## amorphous SiO$_{2}$ slab with an areal density of 4.1 OH per nm², etch step (*O)2Si(OH)2 + HF(g) → (*O)2SiF(OH) + H2O(g) (HF replacing OH), at one SiO₄ unit with initial-state Si–O distances of 1.60, 1.63, 1.64 and 1.64 Å, lateral cell area 1.45 nm²
transition-state theory on RPBE//r²SCAN+rVV10 results
remark: r2SCAN+rVV10 missed its lab check on barriers; one patch of a glass that a learned potential made; one site of one small amorphous model; the surface is metastable, as it has a lower form
log10 of the pseudo-first-order rate constant in s⁻¹ per free site, from the gas at 1 Torr and 25 °C: -8.8
log10 of the pseudo-first-order rate constant in s⁻¹ per free site, from the gas at 1 Torr and 250 °C: -4.1
log10 of the pseudo-first-order rate constant in s⁻¹ per free site, from the gas at 1 Torr and 600 °C: -1.6
log10 of the rate constant (s⁻¹) from the adsorbed state at 25 °C: -4.3
log10 of the rate constant (s⁻¹) from the adsorbed state at 250 °C: 2.6
log10 of the rate constant (s⁻¹) from the adsorbed state at 600 °C: 6.2

## OH/H-terminated Si(100)-(2×1), one OH and one H per dimer, with the OH groups all on one side of the row, etch step (*Si)2(*SiH)Si(OH) + HF(g) → (*Si)2SiF(OH) + *SiH2 (HF breaking the Si-Si dimer bond), 1.18 nm² slab cell
transition-state theory on ωB97M-V//r²SCAN+rVV10 results
remark: r2SCAN+rVV10 missed its lab check on barriers; a higher saddle may lie on the way; a lower path may exist
log10 of the pseudo-first-order rate constant in s⁻¹ per free site, from the gas at 1 Torr and 250 °C: -9.4
log10 of the pseudo-first-order rate constant in s⁻¹ per free site, from the gas at 1 Torr and 600 °C: -4.3
log10 of the rate constant (s⁻¹) from the adsorbed state at 25 °C: -18.7
log10 of the rate constant (s⁻¹) from the adsorbed state at 250 °C: -5.0
log10 of the rate constant (s⁻¹) from the adsorbed state at 600 °C: 2.4